At the HSE06 ΔSCF on r2SCAN+rVV10 geometries level, a Hf atom (in C5H6HfO; bonded to O and 5 C, and to 3 O of the surface) of the adsorbed product of the step (O)2Hf(C5H5)(NMe2)* + H2O → (O)2Hf(C5H5)(OH)* + HNMe2 (earlier: HfCp(NMe2)3 binds at O-H and loses NMe2 as HNMe2, then the grafted group loses NMe2 as HNMe2 to another O-H) on hydroxylated monoclinic HfO2(-111) surface (2.3 terminal OH/nm², 2.3 bridging OH/nm²) (surface coverage 0.76 nm⁻²) (remark: its lab check passed, but had no case like this; the product may have lower forms; less sure for a transition metal in a compound) shows a ΔBE(Hf 4f7/2) vs. the substrate peak of -0.20 eV.

According to HSE06 ΔSCF on r2SCAN+rVV10 geometries, a Hf atom (in Cl2Hf; bonded to 2 Cl, and to 4 N of the surface) of the adsorbed product of the step N-H* + N-HfCl3* → (N)2HfCl2* + HCl (earlier: HfCl4 binds at N-H and loses Cl as HCl) on β-Si3N4 (0001) facet functionalized with NH2 at 6.0/nm² and NH at 6.0/nm² (surface coverage 0.67 nm⁻²) (remark: not checked against measurements; the product may have lower forms; less sure for a transition metal in a compound) has a ΔEB(Hf 4f7/2) relative to Hf bound to 4 Cl in HfCl4(g) of -4.20 eV.

At the HSE06 ΔSCF on r2SCAN+rVV10 geometries level, a Hf atom (bonded to 4 N, and to O of the surface) of intact adsorbed Hf(NEtMe)4 on dehydrated amorphous SiO2 surface exposing strained silicon atoms and bearing 1.4 free OH groups per square nanometer (surface coverage 0.69 nm⁻²) (remark: not checked against measurements; one small patch, and a learned potential made the glass; the surface is metastable, as it has a lower form; at best metastable, as a reacted form is lower; less sure for a transition metal in a compound) shows a ΔEB(Hf 4f7/2) relative to Hf with 4 N nearest neighbors in gas-phase Hf(NEtMe)4 of 1.49 eV.

At the RPBE ΔSCF on r2SCAN+rVV10 geometries level, a Hf atom (bonded to H and 12 C) of intact adsorbed HfCp2Me2 on Ru(0001), with a quarter layer of O in hcp hollows (2×2) (coverage 0.99 per nm²) (remark: not checked against measurements; at best metastable, as a reacted form is lower; less sure for a transition metal in a compound) shows a core-level Hf 4f7/2 binding-energy shift (relative to Hf bonded to 12 C in gaseous HfCp2Me2, after adding the adsorbate-free surface's work function) of 0.05 eV.

According to HSE06 ΔSCF on r2SCAN+rVV10 geometries, a Hf atom (bonded to 4 Cl, and to 2 O of the surface) of intact adsorbed HfCl4 on Si(100)-2×1 surface saturated with H–Si–Si–OH dimers, all oriented the same way within a row (surface coverage 0.85 nm⁻²) (remark: not checked against measurements; less sure, as electrons probably drifted into a level that the hole pulls down; less sure for a transition metal in a compound) has a ΔEB(Hf 4f7/2) relative to Hf bound to 4 Cl in HfCl4(g) of -2.51 eV.